Simulation summary

- Nb2O5 (#10): r2SCAN+rVV10 enthalpy of formation -2.89 eV per atom; vs experiment: formation enthalpy = -454 kcal/mol, or -2.812 eV/atom (high-temperature form, 298 K)
- ordered In0.75Ga0.25N (#160): MACE-MPA-0 (machine-learned potential) enthalpy of formation -0.04 eV per atom
- Au2P3 (#12): DFT-LDA (remark: doubtful: it includes the strain energy of another functional's geometry) enthalpy of formation -0.11 eV per atom; vs experiment: formation enthalpy = -97.5 kJ/mol (298 K, relative to white phosphorus)
- BiScO3 (#8): r2SCAN meta-GGA (remark: doubtful: it includes the strain energy of another functional's geometry) enthalpy of formation -2.49 eV per atom
- K2YCuI6 (Fm-3m): GGA-PBEsol enthalpy of formation -1.27 eV per atom
- SbB3N4 (#25): PET-MAD-S 1.6 (machine-learned potential) (remark: doubtful: it includes the strain energy of another functional's geometry) enthalpy of formation -0.05 eV per atom
- CuMgNCl (#119): GGA-PBE enthalpy of formation -0.17 eV per atom
- Mo2NbSe4 (#12): GGA-PBEsol enthalpy of formation -0.58 eV per atom